Calculated properties

compound, system, method, remark, isotropic component of the tin-119 hyperfine tensor [MHz], anisotropic ¹¹⁹Sn hyperfine coupling constant b (A∥ = a + 2b) [MHz]
tetragonal rutile SnO2, "nitrogen at the oxygen position (N_O), charge +1, spin 1, about Cs symmetry, nucleus: Sn with 6 O at 2.05 to 2.10 Å, 4.83 Å from the atom with the most spin", DD-PBE0 on HSE06 geometries, this charge is never the stable one; the isotropic part lacks core polarization, 19.2, -0.50